Within r²SCAN, dilute boron substituting for silicon (BSi) in AuSiTh [No. 187] is found to have a dissolution enthalpy under solute-saturated conditions of 1.28 eV and a volume difference relative to the pure host of -7.9 Å³ per solute atom.

Dilute-limit Si incorporation in SSb$_{3}$Zr$_{5}$ [No. 193] was studied in r²SCAN (remark: it replaces Sb), where its dissolution enthalpy under solute-saturated conditions equals 0.48 eV and its volume difference relative to the pure host equals -7.8 Å³ per solute atom.

A dilute Nb solute in HfMn6Sn6 [P6/mmm] was studied in r²SCAN (remark: it replaces Mn), where its dissolution enthalpy under solute-saturated conditions equals 0.16 eV, its volume difference relative to the pure host equals 5.9 Å³ per solute atom and its μ$_{solute}$ equals 0.4 μB.

Dilute-limit Mn incorporation in In$_{4}$Pd$_{2}$Y$_{5}$ [No. 55] was studied in r²SCAN (remark: it replaces In), where its dissolution enthalpy under solute-saturated conditions equals 0.34 eV, its volume difference relative to the pure host equals -1.7 Å³ per solute atom and its μ$_{solute}$ equals 4.3 μB.

A dilute V solute on Nb's site in rock-salt NbC [Fm-3m] was studied in r²SCAN, where its dissolution enthalpy under solute-saturated conditions equals 0.47 eV, its volume difference relative to the pure host equals -2.9 Å³ per solute atom and its μ$_{solute}$ equals 1.0 μB.

Dilute-limit Ba incorporation in GaNSc$_{3}$ [No. 221] was studied in r²SCAN (remark: it replaces Sc), where its dissolution enthalpy under solute-saturated conditions equals 3.21 eV and its volume difference relative to the pure host equals 21.2 Å³ per solute atom.

Dilute-limit Au incorporation in Chevrel-phase Mo$_{6}$S$_{8}$Sr was studied in r²SCAN (remark: it replaces S), where its dissolution enthalpy under solute-saturated conditions equals 0.99 eV and its volume difference relative to the pure host equals 1.6 Å³ per solute atom.

Within r²SCAN+rVV10, dilute-limit Y incorporation in NaCl-type AsPr (remark: it replaces Pr) is found to have a dissolution enthalpy under solute-saturated conditions of 0.13 eV, a volume difference relative to the pure host of -6.7 Å³ per solute atom and a binding energy E$_{b}$ of the most strongly bound adjacent solute–vacancy pair of 0.01 eV.

A dilute Co solute in TiTaN2 [P4/mmm] was studied in r²SCAN (remark: it replaces Ta), where its dissolution enthalpy under solute-saturated conditions equals -0.24 eV, its volume difference relative to the pure host equals -2.2 Å³ per solute atom and its μ$_{solute}$ equals 1.9 μB.

A dilute Si solute in TaCr2 [P63/mmc] was studied in r²SCAN (remark: it replaces Cr), where its dissolution enthalpy under solute-saturated conditions equals -0.14 eV and its volume difference relative to the pure host equals -1.1 Å³ per solute atom.

A dilute Sb solute in Ni3Sn4 [C2/m] was studied in r²SCAN (remark: it replaces Sn), where its dissolution enthalpy under solute-saturated conditions equals 0.17 eV and its volume difference relative to the pure host equals 0.7 Å³ per solute atom.

Within r²SCAN, dilute-limit Au incorporation in Mo$_{9}$Se$_{11}$ [No. 176] (remark: it replaces Se) is found to have a dissolution enthalpy under solute-saturated conditions of 0.71 eV and a volume difference relative to the pure host of -5.1 Å³ per solute atom.